First-principles data

Pt$_4$Sn$_3$GeSe$_4$ (space group P1) by LDA (remark: doubtful: it includes the strain energy of another functional's geometry) → enthalpy of formation -0.55 eV/atom
Y$_2$Ni$_3$Cu (space group P6$_3$/mmc) by r2SCAN+rVV10 → enthalpy of formation -0.33 eV/atom
HfW$_3$N$_2$ (space group P4mm) by r2SCAN+SOC → enthalpy of formation -0.63 eV/atom
PdCu$_3$Ag$_5$ (space group Imm2) by N12 → enthalpy of formation 0.02 eV/atom
kermesite (Sb$_2$OS$_2$), atomically thin sheet, layer count 1 by rev-vdW-DF2 → enthalpy of formation -0.64 eV/atom
CsAsS3 (space group Immm) by PET-MAD-S 1.6 (machine-learned potential) → enthalpy of formation -0.65 eV/atom
NbS$_2$F$_2$ (space group P$\bar{1}$), atomically thin sheet, layer count 1 by r2SCAN+D3(BJ)-ATM+SOC → enthalpy of formation -2.05 eV/atom
MgZn2-type ScRe$_2$ by HSE06 (remark: doubtful: it includes the strain energy of another functional's geometry) → enthalpy of formation -0.40 eV/atom
Y$_2$IrGa$_3$ (space group P6$_3$/mmc) by MACE-MPA-0 (machine-learned potential) → enthalpy of formation -0.75 eV/atom
PtPdAgB (space group R3m) by PBEsol → enthalpy of formation -0.14 eV/atom
AuPS$_2$ (space group Pm), atomically thin sheet, layer count 1 by MS-PBEl (remark: doubtful: it includes the strain energy of another functional's geometry) → enthalpy of formation -0.10 eV/atom
SrLa7 (space group Immm) by r2SCAN+SOC (remark: doubtful: it includes the strain energy of another functional's geometry) → enthalpy of formation 0.04 eV/atom
CoNiCu$_2$ (space group R$\bar{3}$m) by MACE-MPA-0 (machine-learned potential) → enthalpy of formation 0.07 eV/atom
V$_4$CuNi$_3$ (space group Fmm2) by r2SCAN → enthalpy of formation -0.07 eV/atom
ZrRuCoGa (space group F$\bar{4}$3m) by PET-OMat-S (machine-learned potential) → enthalpy of formation -0.50 eV/atom
MgHfSn$_2$ (space group R$\bar{3}$m) by MS-PBEl (remark: doubtful: it includes the strain energy of another functional's geometry) → enthalpy of formation -0.22 eV/atom
ordered Cs$_{0.5}$Rb$_{0.5}$Au (space group Amm2) by r2SCAN → enthalpy of formation -0.35 eV/atom
Zn6Te5S (space group P31m) by HSE06 → enthalpy of formation -0.64 eV/atom
ordered AlP$_{0.8}$As$_{0.2}$ (space group Cm) by MACE-MPA-0 (machine-learned potential) → enthalpy of formation -0.60 eV/atom
Ag3PTe4 (space group Pmn21) by r2SCAN+SOC (remark: doubtful: it includes the strain energy of another functional's geometry) → enthalpy of formation 0.00 eV/atom
SrRu$_2$GeAs (space group I4mm) by r2SCAN → enthalpy of formation -0.67 eV/atom
Ba$_6$As$_4$BiSb (space group P31m) by PET-OMAD-S (machine-learned potential) → enthalpy of formation -0.99 eV/atom
Cs$_2$MgCrH$_6$ (space group P$\bar{3}$m1) by r2SCAN → enthalpy of formation -0.27 eV/atom
MgZn$_3$SeTe$_3$ (space group Pmm2) by MACE-MPA-0 (machine-learned potential) → enthalpy of formation -0.66 eV/atom
YPdZn (space group P-62m) by WC (remark: doubtful: it includes the strain energy of another functional's geometry) → enthalpy of formation -0.75 eV/atom
Y5Te (space group P4/mmm) by PBEsol → enthalpy of formation -0.39 eV/atom
Nb$_2$CuAl$_3$ (space group P6$_3$/mmc) by LDA (remark: doubtful: it includes the strain energy of another functional's geometry) → enthalpy of formation -0.41 eV/atom
NbMoSi (space group Pnma) by PET-MAD-S 1.6 (machine-learned potential) → enthalpy of formation -0.57 eV/atom
Cu$_2$SiSSe$_2$ (space group Cmc2$_1$) by r2SCAN → enthalpy of formation -0.41 eV/atom
NiAg$_3$Cu$_2$Al$_8$ (space group Pm) by LDA (remark: doubtful: it includes the strain energy of another functional's geometry) → enthalpy of formation -0.12 eV/atom
L21 InCu2Ho by PBEsol → enthalpy of formation -0.29 eV/atom
Y$_2$Rh$_2$Zn (space group C2/c) by PET-OMAD-S (machine-learned potential) → enthalpy of formation -0.72 eV/atom